tetragonal InGaS2 [#140], cadmium replacing gallium, 1 of 8 replaced | SOGGA11 (remark: doubtful: it includes the strain energy of another functional's geometry) | substitution energy 0.64 eV
delafossite CuAlO2 [#166], silver replacing copper, 1 of 16 replaced | r²SCAN+rVV10 (remark: doubtful: it includes the strain energy of another functional's geometry) | substitution energy 0.61 eV
PbSnS2 [P21/c], Al substituting for Pb, 1 in 8 | rVV10 (remark: doubtful) | substitution energy 0.05 eV
rhombohedral Rh3S8 [#148], bromine replacing sulfur (4-fold site), 1 of 24 replaced | r2SCAN meta-GGA | substitution energy 1.12 eV
triclinic Sn2GeSi2 [#1], arsenic replacing silicon (site 2 of 4), 1 of 12 replaced | DFT-LDA (remark: doubtful: it includes the strain energy of another functional's geometry) | substitution energy 0.30 eV
LaZnSi [P63/mmc], Li substituting for Zn, 1 in 12 | SG4 (remark: doubtful: it includes the strain energy of another functional's geometry) | substitution energy 0.67 eV
orthorhombic Sc2Pd5Al [#55], platinum replacing palladium (next to 2 Al, 7 Pd and 4 Sc), 1 of 20 replaced | GGA-PBEsol | substitution energy -0.46 eV
Rb2AuCl [R-3m], Br substituting for Cl, 1 in 7 | r2SCAN meta-GGA | substitution energy 0.30 eV